Computed values

When a knocked-on tellurium atom in Sb<sub>2</sub>Te<sub>3</sub> (tetradymite structure, bonded to 3 Sb, 140-atom cell at 0 K, at r2SCAN+rVV10's lattice, kicked along [-1 0.34 0.66 -0.45], 100° from pointing at a bonded neighbour, on a line that passes 1.7 Å from the Te atom 3.5 Å ahead, one trajectory after a recoil of 17.2 eV) is calculated with r²SCAN molecular dynamics, the PE at 77.66 fs, referenced to the perfect lattice is 6.75 eV, the PE at 116.51 fs, referenced to the perfect lattice is 7.72 eV, the PE at 176.63 fs, referenced to the perfect lattice is 11.94 eV, the PE at 266.63 fs, referenced to the perfect lattice is 9.95 eV, the PE at 394.13 fs, referenced to the perfect lattice is 8.86 eV and the PE at 589.13 fs, referenced to the perfect lattice is 7.11 eV.
We ran r²SCAN molecular dynamics on a knocked-on aluminum atom in AlF<sub>3</sub> (α-AlF3 structure, bonded to 6 F, 176-atom cell at 0 K, kicked along [1 -0.14 -0.86 -0.18], 22° from pointing at a bonded neighbour, on a line that passes 0.5 Å from the F atom 4.1 Å ahead, one trajectory after a recoil of 56.3 eV) and found that its PE at 35.99 fs, referenced to the perfect lattice is 29.49 eV, its PE at 54.38 fs, referenced to the perfect lattice is 35.18 eV, its PE at 81.07 fs, referenced to the perfect lattice is 36.47 eV, its PE at 122.58 fs, referenced to the perfect lattice is 33.40 eV, its PE at 181.69 fs, referenced to the perfect lattice is 27.23 eV and its PE at 271.8 fs, referenced to the perfect lattice is 23.02 eV.
We ran RPBE on r²SCAN geometries on a recoiling N atom in BN (F-43m) (bonded to 4 B, 184-atom cell at 0 K, kicked about 3° off [110], 33° from pointing at a bonded neighbour, on a line that passes 0.1 Å from the N atom 2.5 Å ahead, one trajectory after a recoil of 29.7 eV) (remark: not checked against measurements) and found that its max. PE over trajectory frames (perfect lattice taken as zero) is 23.36 eV.
We ran HSE06 on r²SCAN geometries on a knocked-on antimony atom in AlSb (F-43m, no. 216) (bonded to 4 Al, 144-atom cell at 0 K, kicked along [1 0.08 0.09], 55° from pointing at a bonded neighbour, on a line that passes 1.6 Å from the Al atom 4.9 Å ahead, one trajectory after a recoil of 14.3 eV) (remark: not checked against measurements) and found that its max. PE over trajectory frames (perfect lattice taken as zero) is 12.03 eV.
When a knocked-on aluminum atom in AlAs (F-43m, no. 216) (bonded to 4 As, 144-atom cell at 0 K, kicked along [-1 -0.72 0.65], 11° from pointing at a bonded neighbour, on a line that passes 0.5 Å from the As atom 2.4 Å ahead, one trajectory after a recoil of 22.6 eV) is calculated with r²SCAN molecular dynamics, the PE at 37.59 fs, referenced to the perfect lattice is 7.86 eV, the PE at 54.05 fs, referenced to the perfect lattice is 9.88 eV, the PE at 81.35 fs, referenced to the perfect lattice is 13.14 eV, the PE at 123.89 fs, referenced to the perfect lattice is 17.82 eV, the PE at 182.15 fs, referenced to the perfect lattice is 18.31 eV and the PE at 272.01 fs, referenced to the perfect lattice is 14.49 eV.
When a knocked-on sulfur atom in WS<sub>2</sub> (2H polytype, bonded to 3 W, 168-atom cell at 0 K, at r2SCAN+rVV10's lattice, kicked about 3° off [11-20], 47° from pointing at a bonded neighbour, on a line that passes 0.2 Å from the S atom 3.2 Å ahead, one trajectory after a recoil of 24.8 eV) is calculated with PBEsol on r²SCAN geometries (remark: not checked against measurements), the max. PE over trajectory frames (perfect lattice taken as zero) is 18.89 eV.
When a recoiling O atom in HfO2 (monoclinic baddeleyite structure, axes a < b < c, β = 99°, bonded to 3 Hf, 192-atom cell at 0 K, kicked about 3° off [-100], 59° from pointing at a bonded neighbour, on a line that passes 1.0 Å from the Hf atom 3.4 Å ahead, one trajectory after a recoil of 42.8 eV) is calculated with r²SCAN molecular dynamics (remark: the pseudopotentials are a few % off in the closest collision), the PE at 27.47 fs, referenced to the perfect lattice is 19.17 eV, the PE at 42.22 fs, referenced to the perfect lattice is 20.29 eV, the PE at 62.42 fs, referenced to the perfect lattice is 27.92 eV, the PE at 94.09 fs, referenced to the perfect lattice is 28.56 eV, the PE at 139.49 fs, referenced to the perfect lattice is 24.99 eV and the PE at 207.73 fs, referenced to the perfect lattice is 20.25 eV.
When a knocked-on oxygen atom in InGaZnO<sub>4</sub> (layered, Ga/Zn-ordered structure, axes b < a < c, bonded to 3 In and 1 Zn, 182-atom cell at 0 K, kicked along [-0.74 1 -0.52], 51° from pointing at a bonded neighbour, on a line that passes 0.7 Å from the Ga atom 3.8 Å ahead, one trajectory after a recoil of 17.2 eV) is calculated with r²SCAN (remark: not checked against measurements; may be off, as a trajectory didn't conserve energy well; may depend on the k-points and the cell's size), the max. PE over trajectory frames (perfect lattice taken as zero) is 12.39 eV.